Formula; Space group; System; Functional; Remark; Result
gas-phase protolysis Pt(CH3)2(cod) + HBr → Pt(CH3)(cod)Br + CH4; -; cod: 1,5-cyclooctadiene; transition-state theory with Eckart tunneling on PBE0-D3(BJ)//ωB97X-D3(BJ); the same calculation in ωB97M-V missed its lab check on rates; "log10 rate constant (cm3 molecule-1 s-1, 100 °C, high-P limit) -16.0; log10 rate constant (cm3 molecule-1 s-1, 200 °C, high-P limit) -15.6; log10 rate constant (cm3 molecule-1 s-1, 300 °C, high-P limit) -15.3; log10 rate constant (cm3 molecule-1 s-1, 400 °C, high-P limit) -15.1"
calcium- and silicon-codoped wurtzite GaN, with 8.33% and 8.33% of cation sites occupied, respectively; -; (0001) film at +2% biaxial strain, one quasi-random Ga40Ca4Si4N48 cell, lowest unconstrained path found for polarization reversal in 48 formula units; HSE06 on r2SCAN+rVV10 geometries; not checked against measurements; polarisation switching barrier 82.7 meV per formula unit
the reaction N2H4* → 2 NH2* on Rh(211) precovered with 1.7 hfac per nm²; -; 1.78 nm² cell, hfac: hexafluoroacetylacetonate; rev-vdW-DF2; "not checked against measurements; the layer rearranges into a higher form than its reference, and a lower one may exist; the layer has a lower arrangement that the search missed; the search may have missed a lower arrangement of the layer"; ΔE_r (each adsorbed species calculated separately) -1.66 eV
co-substituted orthorhombic HfO2 (space group Pbcn, No. 60) with 6.25% Al occupancy of the cation sites and 3.12% H occupancy of the anion sites; -; stress-free, one quasi-random Hf30Al2O62H2 cell; r2SCAN+rVV10; -; average volume per cation 35.89 Å^3
wurtzite AlN; -; scandium-on-aluminum substitution complexed with a germanium-on-aluminum substitution (Sc(Al)–Ge(Al)), charge 0, spin 1/2, about C1 symmetry, nucleus: Al with 4 N at 1.87 to 1.90 Å, 3.17 Å from the atom with the most spin; DD-PBE0 on HSE06 geometries; "this charge is never the stable one; the isotropic part lacks core polarization"; "a_iso(²⁷Al) 18.0 MHz; axial part b of the aluminum-27 hyperfine interaction (A∥ = A_iso + 2b) 1.45 MHz"
the aqueous conversion of [WF(OH)3(H2O)2] (distorted octahedral, triplet) to [WOF(OH)(H2O)3] (octahedral, singlet); -; balanced by liquid water; LC-ωPBE-D3(BJ)/SMD//B3LYP-D4 with no outer waters; not checked against measurements; standard Gibbs energy change (ΔG°, 25 °C) 61.7 kJ/mol
amorphous phase of In-Ga-Zn-O with 2:1:3 cation stoichiometry; -; Zn atom (bonded to 5 O at 2.00 to 2.25 Å), defect-free, quenched sample 6; LAK on r2SCAN geometries; "such values missed their lab check; a learned potential made the glass"; ⁶⁷Zn NQCC (C_Q) 18.8 MHz
stibnite Sb2S3; Pnma; Pd on Sb's site, on the 4c site with 5 S neighbours at a mean 2.70 Å; r2SCAN+rVV10; -; "closest palladium–sulfur distance, charge state +1 2.29 Å; magnitude of the Pd displacement from its lattice site for defect charge +1 0.36 Å; closest palladium–sulfur distance, charge state 0 2.40 Å; magnitude of the Pd displacement from its lattice site for defect charge 0 0.35 Å; closest palladium–sulfur distance, charge state -1 2.38 Å; magnitude of the Pd displacement from its lattice site for defect charge -1 0.17 Å"
clean (110) surface of molybdenum; -; "C atom (bonded to 3 H and C; one of 6 alike) of intact adsorbed W(NtBu)2(NMe2)2, coverage 0.65 per nm²"; r2SCAN+rVV10; "partly dissociated, with a bond stretched by over 18%; at best metastable, as a reacted form is lower"; "distance from C to its nearest bonded H neighbour 1.09 Å; longest C–H bond 1.11 Å; r(C-C) 1.54 Å; vertical distance above the highest heavy atom of the adsorbate-free surface 3.1 Å"
gas-phase dissociative electron attachment e⁻ + Mo(NCMe)2 → Mo(NCMe)⁻ + MeCN; -; NCMe: acetonitrile; PBE0-D3(BJ)//ωB97X-D3(BJ); "not checked against measurements; a ground state's spin is unsure"; thermochemical threshold at 0 K 1.19 eV
(111)-oriented silicon with its outermost atoms capped 1:1 by OH; -; "O atom (in Cl2MoO2; bonded to Mo, and to 2 Si of the surface) of reacted MoO2Cl2 (split into Cl2MoO (on O) and O (on Si)), coverage 0.87 per nm²"; HSE06 ΔSCF on r2SCAN+rVV10 geometries; "its lab check passed, but had no case like this; an idealized termination; other products may be lower"; O 1s core-level binding energy (CLBE, from the surface's pre-adsorption vacuum level, aligned to one measured peak) 536.12 eV
clean (0001) surface of cobalt; -; "C atom (bonded to 2 H, C and Al; C-C 1.53 Å, C-Al 2.03 Å) of intact adsorbed AlEt3, coverage 1.19 per nm²"; RPBE ΔSCF on r2SCAN+rVV10 geometries; "not checked against measurements; partly dissociated, with a bond stretched by over 18%; at best metastable, as a reacted form is lower"; core-level C 1s binding-energy shift (relative to C bonded to 2 H, C and Al in gaseous AlEt3, after adding the adsorbate-free surface's work function) -1.32 eV